Simulation summary

Within r2SCANh, BaCd(CO3)2 (R-3) is found to have a theoretical minimum direct band gap of 5.42 eV, a density of 4.45 g/cm³ and a decomposition energy ΔEd (compound minus competing phases) of 30 meV/atom.
Within HSE, SrAgSb (P63/mmc) is found to have a theoretical minimum direct band gap of 0.88 eV, a density of 6.12 g/cm³ and a decomposition energy ΔEd (compound minus competing phases) of -125 meV/atom.
Within HSE, K4ZnP2 (R-3m) is found to have a theoretical minimum direct band gap of 1.70 eV.
SrNiF6 (R-3m) was studied in GGA-PBE, where its theoretical minimum direct band gap equals 1.43 eV.
Within HSE, NaPF6 (P42/mcm) is found to have a theoretical minimum direct band gap of 9.61 eV.
Within HSE, Li2SnN2 (P-3m1) is found to have a theoretical minimum direct band gap of 3.44 eV.
K2AuAlAs2 (Ibam) was studied in HSE, where its theoretical minimum direct band gap equals 2.15 eV.
Within HSE, Ga4SnTeSe4 (R3m) is found to have a theoretical minimum direct band gap of 0.81 eV.